First-principles data

RhTlCl6 in C2, monoclinic / r2SCAN+rVV10 / CB effective mass m_n* within the layers: 2.5 mₑ / density of states effective mass for electrons: 2.3 mₑ / effective conduction band density of states (300 K): 8.6e+19 per cm³ / energy separation between the two lowest conduction bands: 0.27 eV / effective hole mass: 2.1 mₑ / hole mass m_h along the layers: 2.3 mₑ
CH3KO4S in P2_1/c, monoclinic / r2SCAN+rVV10 / CB effective mass m_n* within the layers: 0.96 mₑ / density of states effective mass for electrons: 1.5 mₑ / effective conduction band density of states (300 K): 4.5e+19 per cm³ / energy separation between the two lowest conduction bands: 0.50 eV / effective hole mass: 9.1 mₑ / hole mass m_h along the layers: 6.8 mₑ